Simulation summary

intermetallic Na4MgAu (I422, No. 97), lithium substitutional on magnesium, substitution level 1/4 by BLYP -> density of electronic states g(E) within roughly 0.4 eV on either side of the Fermi level 0.377 states/eV per atom
vanadium cobalt silicide (VCoSi) (I-4m2, No. 119), hafnium substitutional on vanadium, biaxially strained by -1% in the ordered crystal's own (001) plane, 1 out of 8 by DFT (PBE) (remark: doubtful: it includes the strain energy of another functional's geometry) -> substitutional energy 0.7 eV
alpha-molybdenum diboride(10-11) surface (P6/mmm, No. 191), 6.1 Å thick layer by DFT (r2SCAN) -> average nearest-neighbour interatomic distance 1.895 Å, slab thickness d between the centres of the outermost atoms 4.654 Å, separation of the closest pair of atoms 1.680 Å
intermetallic FeCoNi (I4mm, No. 107), zinc substitutional on iron, x_Zn = 20% by DFT (PBEsol) -> unit-cell parameter a 2.460 Å, unit-cell parameter c 10.65 Å, average nearest-neighbor distance at the 12-coordinate dopant site 2.510 Å, change in average atomic volume 0.701 %
intermetallic LiMg2Sn(010) surface (Cm, No. 8), 6.5 Å thick layer by DFT-LDA -> calculated bandgap energy 0.0 eV
GeSiO4(001) surface (P2_1, No. 4), 14.3 Å thick layer by PET-MAD-S 1.6 (machine-learned potential) -> surface energy per unit area 1.7 J/m2
wurtzite zinc monoselenide(10-10) surface (P6_3mc, No. 186), 14.0 Å thick layer by DFT (PBE) -> ionization energy 5.7 eV [experiment: ZnSe (F-43m): ionisation energy 6.82 eV (vacuum-cleaved surface)]
delafossite CuLaO2, fluorine substitutional on oxygen, substitution level 1/16 by DFT (PBE) (remark: doubtful) -> net spin magnetisation per cell 0.481 Bohr magnetons, largest local magnetic moment (spin contribution) 0.062 Bohr magnetons